Computed values

- pristine Cu(111), reaction H2 → H* + H*, at a gas pressure of 10 Pa, in a 0.88 nm² simulation cell: transition-state theory on rev-vdW-DF2//r2SCAN+rVV10 (remark: r2SCAN+rVV10 missed its lab check on barriers; assumes that the H is carried off) log10 of the net rate per site in s⁻¹ at 150 °C, ignoring competing reactions -2.7, log10 of the net rate per site in s⁻¹ at 250 °C, ignoring competing reactions -1.6, log10 of the net rate per site in s⁻¹ at 350 °C, ignoring competing reactions -0.8, log10 of the net rate per site in s⁻¹ at 450 °C, ignoring competing reactions -0.2
- a-SiO2 slab with 4.1 surface OH per nm², reaction O-H* + Ru(tmm)(CO)3 → O-Ru(CO)3(tmm·H)* (Ru(tmm)(CO)3 = tricarbonyl(trimethylenemethane)ruthenium) at a full inhibitor layer of 2,2,6,6-tetramethyl-3,5-heptanedione (enol) (bound by Hthd + OH* → C11H19O2* + H2O; 1.4 per nm²), less one molecule per cell,, at a gas pressure of 10 Pa, in a 1.45 nm² simulation cell: transition-state theory on rev-vdW-DF2//r2SCAN+rVV10 (remark: not checked against measurements; one patch of a glass that a learned potential made; the product can fall back, so it assumes a further step that takes 1 s; the slab has a lower form; with estimated vibrations) log10 of the net rate per site in s⁻¹ at 150 °C, ignoring competing reactions -6.3, log10 of the net rate per site in s⁻¹ at 250 °C, ignoring competing reactions -7.7, log10 of the net rate per site in s⁻¹ at 350 °C, ignoring competing reactions -8.8
- amorphous Si3N4 with 4.3 NH2 and 4.3 NH per nm², reaction [CHO2]* + Ru(EtCp)2 → EtCp* + [CHO2]Ru(EtCp) (Ru(EtCp)2 = bis(ethylcyclopentadienyl)ruthenium) at a full inhibitor layer of HCOOH (bound by HCOOH + NH2* → CHO2* + NH3; 4.3 per nm²), less one molecule per cell,, 1.16 nm² cell, gas at 10 Pa: transition-state theory on ωB97M-V//r2SCAN+rVV10 (remark: not checked against measurements; a higher saddle may lie on the way; crowded by its periodic images; from a constrained structure, not a true saddle; its edge-sharing tetrahedra may be unusually reactive; one patch of a glass that a learned potential made; the slab has a lower form; with estimated vibrations) log10 of the net rate per site in s⁻¹ at 150 °C, ignoring competing reactions -40.9, log10 of the net rate per site in s⁻¹ at 250 °C, ignoring competing reactions -33.4, log10 of the net rate per site in s⁻¹ at 350 °C, ignoring competing reactions -28.2
- a-Ta2O5 slab with 4.7 surface OH per nm², reaction O-H* + Ru(chd)(CO)3 → O-Ru(CO)3(chd·H)* (Ru(chd)(CO)3 = tricarbonyl(1,3-cyclohexadiene)ruthenium), at a gas pressure of 10 Pa, in a 1.27 nm² simulation cell: transition-state theory on ωB97M-V//r2SCAN+rVV10 (remark: r2SCAN+rVV10 missed its lab check on sticking probabilities; one patch of a glass that a learned potential made; other bonds change too; the product can fall back, so it assumes a further step that takes 1 s; the slab has a lower form; with estimated vibrations) log10 of the net rate per site in s⁻¹ at 150 °C, ignoring competing reactions -7.4, log10 of the net rate per site in s⁻¹ at 250 °C, ignoring competing reactions -9.0, log10 of the net rate per site in s⁻¹ at 350 °C, ignoring competing reactions -10.1, log10 of the net rate per site in s⁻¹ at 450 °C, ignoring competing reactions -10.9
- a-Al2O3 slab with 7.2 surface OH per nm², reaction GaCl3 → GaCl2* + Cl*, at a gas pressure of 10 Pa, in a 1.11 nm² simulation cell: transition-state theory on optB88-vdW//r2SCAN+rVV10 (remark: r2SCAN+rVV10 missed its lab check on sticking probabilities; a higher saddle may lie on the way; includes a surface proton's move; one patch of a glass that a learned potential made; other bonds change too; the product can fall back, so it assumes a further step that takes 1 s; the slab has a lower form) log10 of the net rate per site in s⁻¹ at 150 °C, ignoring competing reactions -4.4, log10 of the net rate per site in s⁻¹ at 250 °C, ignoring competing reactions -3.6, log10 of the net rate per site in s⁻¹ at 350 °C, ignoring competing reactions -3.1, log10 of the net rate per site in s⁻¹ at 450 °C, ignoring competing reactions -3.0
- amorphous Si2N2O substrate exposing 1.7 NH2, 3.4 OH and 3.4 NH sites per square nanometer, reaction O-H* + B2H6 → O-BH2* + BH3* + H2 (with further changes of bonds), at a gas pressure of 10 Pa, in a 1.18 nm² simulation cell: transition-state theory on rev-vdW-DF2//r2SCAN+rVV10 (remark: this method missed its lab check on sticking probabilities; a lower path may exist; its edge-sharing tetrahedra may be unusually reactive; one patch of a glass that a learned potential made; other bonds change too; the slab has a lower form) log10 of the net rate per site in s⁻¹ at 150 °C, ignoring competing reactions -4.8, log10 of the net rate per site in s⁻¹ at 250 °C, ignoring competing reactions -3.7, log10 of the net rate per site in s⁻¹ at 350 °C, ignoring competing reactions -2.9, log10 of the net rate per site in s⁻¹ at 450 °C, ignoring competing reactions -2.3
- pristine W(110), reaction [S]* + HfCp(NMe2)3 → NMe2* + [S]Hf(C5H5)(NMe2)2* (HfCp(NMe2)3 = (cyclopentadienyl)tris(dimethylamido)hafnium) at a full inhibitor layer of butanethiol (bound by BuSH → C4H9* + S* + ½ H2; 2.7 per nm²), at a gas pressure of 10 Pa, in a 1.48 nm² simulation cell: transition-state theory on r2SCAN+rVV10 (remark: not checked against measurements; from a constrained structure, not a true saddle; the product can fall back, so it assumes a further step that takes 1 s; with estimated vibrations) log10 of the net rate per site in s⁻¹ at 150 °C, ignoring competing reactions -26.7, log10 of the net rate per site in s⁻¹ at 250 °C, ignoring competing reactions -25.5, log10 of the net rate per site in s⁻¹ at 350 °C, ignoring competing reactions -24.6
- a-HfO2 slab with 6.7 surface OH per nm², reaction toluidine → toluidine* (which only swaps a proton with the surface; toluidine = p-toluidine), at a gas pressure of 10 Pa, in a 1.19 nm² simulation cell: transition-state theory on HSE06-D3(BJ)//r2SCAN+rVV10 (remark: r2SCAN+rVV10 missed its lab check on sticking probabilities; one patch of a glass that a learned potential made; other bonds change too; the product can fall back, so it assumes a further step that takes 1 s; the step only swaps a proton, and leaves the molecule whole) log10 of the net rate per site in s⁻¹ at 150 °C, ignoring competing reactions -0.8, log10 of the net rate per site in s⁻¹ at 250 °C, ignoring competing reactions -0.1, log10 of the net rate per site in s⁻¹ at 350 °C, ignoring competing reactions -1.8, log10 of the net rate per site in s⁻¹ at 450 °C, ignoring competing reactions -3.5
- pristine Mo(110), reaction Mo(CO)6 → Mo(CO)5* + CO* at a full inhibitor layer of trimethylamine (bound by NMe3 → C3H8N* + ½ H2; 3.3 per nm²), at a gas pressure of 10 Pa, in a 1.54 nm² simulation cell: transition-state theory on optB88-vdW//r2SCAN+rVV10 (remark: not checked against measurements; from a constrained structure, not a true saddle; the rate leaves out the wait in a deeper state, so may be far too fast; the top may be a constrained point on the way into the layer; with estimated vibrations) log10 of the net rate per site in s⁻¹ at 150 °C, ignoring competing reactions 0.2, log10 of the net rate per site in s⁻¹ at 250 °C, ignoring competing reactions -0.2, log10 of the net rate per site in s⁻¹ at 350 °C, ignoring competing reactions -0.4
- (0001) surface of ruthenium with all fcc hollow sites occupied by hydrogen atoms, reaction SiMe3(NMe2) → C5H14NSi* + H* (by C-H scission; SiMe3(NMe2) = (dimethylamino)trimethylsilane), at a gas pressure of 10 Pa, in a 1.01 nm² simulation cell: transition-state theory on rev-vdW-DF2//r2SCAN+rVV10 (remark: this method missed its lab check on sticking probabilities; a structure isn't fully relaxed; another reaction may be faster; assumes that the H is carried off; the saddle may be that of another motion) log10 of the net rate per site in s⁻¹ at 150 °C, ignoring competing reactions -9.1, log10 of the net rate per site in s⁻¹ at 250 °C, ignoring competing reactions -7.5, log10 of the net rate per site in s⁻¹ at 350 °C, ignoring competing reactions -6.4, log10 of the net rate per site in s⁻¹ at 450 °C, ignoring competing reactions -5.6
- bare Pt(111), reaction HfCl4 → HfCl3* + Cl* at a full inhibitor layer of aniline (bound by aniline → aniline*; 1.8 per nm²), 1.67 nm² cell, gas at 10 Pa: transition-state theory on rev-vdW-DF2//r2SCAN+rVV10 (remark: not checked against measurements; from a constrained structure, not a true saddle; the product can fall back, so it assumes a further step that takes 1 s; the top may be a constrained point on the way into the layer; with estimated vibrations) log10 of the net rate per site in s⁻¹ at 150 °C, ignoring competing reactions 4.1, log10 of the net rate per site in s⁻¹ at 250 °C, ignoring competing reactions 2.3, log10 of the net rate per site in s⁻¹ at 350 °C, ignoring competing reactions 0.0
- a-TiO2 slab with 4.1 surface OH per nm², reaction MoCl5 → MoCl4* + Cl* at a full inhibitor layer of 3-hexyne (bound by hexyne + H* → C6H11*; 2.7 per nm²), less one molecule per cell,, at a gas pressure of 10 Pa, in a 1.46 nm² simulation cell: transition-state theory on rev-vdW-DF2//r2SCAN+rVV10 (remark: not checked against measurements; an unconfirmed saddle; one patch of a glass that a learned potential made; the product can fall back, so it assumes a further step that takes 1 s; with estimated vibrations) log10 of the net rate per site in s⁻¹ at 250 °C, ignoring competing reactions -3.8, log10 of the net rate per site in s⁻¹ at 400 °C, ignoring competing reactions -6.1, log10 of the net rate per site in s⁻¹ at 550 °C, ignoring competing reactions -7.5
- dimerized (100) face of Si0.5Ge0.5 (2×1 reconstruction, every dimer atom singly Cl-terminated), reaction SiH3Me → SiH2Me* + H* (SiH3Me = methylsilane), at a gas pressure of 10 Pa, in a 1.22 nm² simulation cell: transition-state theory on ωB97M-V//r2SCAN+rVV10 (remark: r2SCAN+rVV10 missed its lab check on sticking probabilities; one random arrangement of the alloy; the product can fall back, so it assumes a further step that takes 1 s; with estimated vibrations) log10 of the net rate per site in s⁻¹ at 150 °C, ignoring competing reactions -21.2, log10 of the net rate per site in s⁻¹ at 250 °C, ignoring competing reactions -17.0, log10 of the net rate per site in s⁻¹ at 350 °C, ignoring competing reactions -15.3, log10 of the net rate per site in s⁻¹ at 450 °C, ignoring competing reactions -14.9
- Cu2O(100) model of the Cu native oxide, with 5.6 bridging OH sites per nm², reaction [C4H12NSi]* + Ru(tmm)(CO)3 → [C4H12NSi]Ru(tmm)(CO)2* + CO (Ru(tmm)(CO)3 = tricarbonyl(trimethylenemethane)ruthenium) at a full inhibitor layer of bis(dimethylamino)dimethylsilane (bound by SiMe2(NMe2)2 + H* → SiC4H12N* + C2H7N; 1.4 per nm²), less one molecule per cell,, at a gas pressure of 10 Pa, in a 1.43 nm² simulation cell: transition-state theory on optB88-vdW//r2SCAN+rVV10 (remark: not checked against measurements; an unconfirmed saddle; with estimated vibrations) log10 of the net rate per site in s⁻¹ at 150 °C, ignoring competing reactions -17.5, log10 of the net rate per site in s⁻¹ at 250 °C, ignoring competing reactions -14.3, log10 of the net rate per site in s⁻¹ at 350 °C, ignoring competing reactions -12.1
- clean TiN(100) surface, reaction [C6H18NSi2]* + Ru(EtCp)2 → EtCp* + [C6H18NSi2]Ru(EtCp) (Ru(EtCp)2 = bis(ethylcyclopentadienyl)ruthenium) at a full inhibitor layer of hexamethyldisilazane (bound by SiMe3(NHSiMe3) → Si2C6H18N* + ½ H2; 1.7 per nm²), at a gas pressure of 10 Pa, in a 1.78 nm² simulation cell: transition-state theory on r2SCAN+rVV10 (remark: not checked against measurements; from a constrained structure, not a true saddle; its electronic state is in doubt; the final products' energy is unknown; with estimated vibrations) log10 of the net rate per site in s⁻¹ at 150 °C, ignoring competing reactions -64.2, log10 of the net rate per site in s⁻¹ at 250 °C, ignoring competing reactions -52.1, log10 of the net rate per site in s⁻¹ at 350 °C, ignoring competing reactions -43.8
- disordered RuO2/Ru(0001) with 3.8 OH nm⁻², a stand-in for ruthenium's native oxide, reaction Hf(NMe2)4 → C8H23HfN4* + H* (by C-H scission; Hf(NMe2)4 = tetrakis(dimethylamido)hafnium) at a full inhibitor layer of aniline (bound by aniline + OH* → C6H6N* + H2O; 3.8 per nm²), less one molecule per cell,, at a gas pressure of 10 Pa, in a 1.57 nm² simulation cell: transition-state theory on rev-vdW-DF2//r2SCAN+rVV10 (remark: not checked against measurements; its electronic state is in doubt; one patch of a glass that a learned potential made; the product can fall back, so it assumes a further step that takes 1 s; with estimated vibrations) log10 of the net rate per site in s⁻¹ at 150 °C, ignoring competing reactions -5.8, log10 of the net rate per site in s⁻¹ at 250 °C, ignoring competing reactions -8.2, log10 of the net rate per site in s⁻¹ at 350 °C, ignoring competing reactions -9.8
- hydroxylated monoclinic ZrO2(-111), with 4.5 bridging OH per nm², reaction [C2H5O]* + Ru(EtCp)2 → EtCp* + [C2H5O]Ru(EtCp) (Ru(EtCp)2 = bis(ethylcyclopentadienyl)ruthenium) at a full inhibitor layer of ethanol (bound by EtOH + OH* → C2H5O* + H2O; 4.5 per nm²), less one molecule per cell,, 1.33 nm² cell, gas at 10 Pa: transition-state theory on rev-vdW-DF2//r2SCAN+rVV10 (remark: not checked against measurements; a higher saddle may lie on the way; from a constrained structure, not a true saddle; the constraint may raise the top; the separated products may be too high; with estimated vibrations) log10 of the net rate per site in s⁻¹ at 150 °C, ignoring competing reactions -39.2, log10 of the net rate per site in s⁻¹ at 250 °C, ignoring competing reactions -32.0, log10 of the net rate per site in s⁻¹ at 350 °C, ignoring competing reactions -27.2
- pristine Co(0001), reaction HfCl4 → HfCl4* (between the inhibitors) at a full inhibitor layer of (dimethylamino)trimethylsilane (bound by SiMe3(NMe2) → SiC5H14N* + ½ H2; 2.0 per nm²), at a gas pressure of 10 Pa, in a 1.47 nm² simulation cell: transition-state theory on rev-vdW-DF2//r2SCAN+rVV10 (remark: not checked against measurements; from a constrained structure, not a true saddle; the inhibitors move aside, over an unknown barrier; the product can fall back, so it assumes a further step that takes 1 s; the top may be a constrained point on the way into the layer; with estimated vibrations) log10 of the net rate per site in s⁻¹ at 150 °C, ignoring competing reactions 3.4, log10 of the net rate per site in s⁻¹ at 250 °C, ignoring competing reactions 2.6, log10 of the net rate per site in s⁻¹ at 350 °C, ignoring competing reactions 0.3
- a-MoO3 surface (4.1 OH nm⁻²) representing the native oxide of molybdenum, reaction O-H* + HfI4 → O-HfI3* + HI, at a gas pressure of 10 Pa, in a 1.46 nm² simulation cell: transition-state theory on rev-vdW-DF2//r2SCAN+rVV10 (remark: this method missed its lab check on sticking probabilities; a structure isn't fully relaxed; includes a rearrangement of the surface; one patch of a glass that a learned potential made) log10 of the net rate per site in s⁻¹ at 150 °C, ignoring competing reactions 4.0, log10 of the net rate per site in s⁻¹ at 250 °C, ignoring competing reactions 3.9, log10 of the net rate per site in s⁻¹ at 350 °C, ignoring competing reactions 3.8, log10 of the net rate per site in s⁻¹ at 450 °C, ignoring competing reactions 3.5